{"formula": "germanium-I", "case": "(Hᵢ + Sn_Ge) complex, at the measured lattice, charge 0, spin 1/2, about C3v symmetry, nucleus: Ge with 4 Ge at 2.44 to 2.45 Å and 1 H at 2.77 Å, 3.97 Å from the atom with the most spin, mean of 3 alike", "xc": "DD-PBE0 on HSE06 geometries", "remark": "this charge is never the stable one; sensitive to the k-mesh; the isotropic part lacks core polarization", "isotropic ⁷³Ge hyperfine coupling a [MHz]": -23.0, "axial ⁷³Ge hyperfine coupling b (A∥ = a + 2b) [MHz]": -2.24}